Simulation summary

amorphous InGaZnO4 (cooled at 3 K/ps), Ga atom (bonded to 4 O; 2.86 Å from the defect) at interstitial H (charge -1; as a hydroxyl; nearest metals Ga at 2.3 Å, Ga at 2.5 Å, In at 2.7 Å, In at 2.9 Å and Ga at 2.9 Å) by r²SCAN (remark: such values missed their lab check; a learned potential made the glass; it may ionize in a larger cell; metals trap two of the electrons, and in HSE06 such forms are almost never as stable as charge +1; includes a lasting rearrangement of the glass) -> C_Q (e²qQ/h) of ⁷¹Ga 21.7 MHz, electric-field-gradient (EFG) asymmetry η 0.37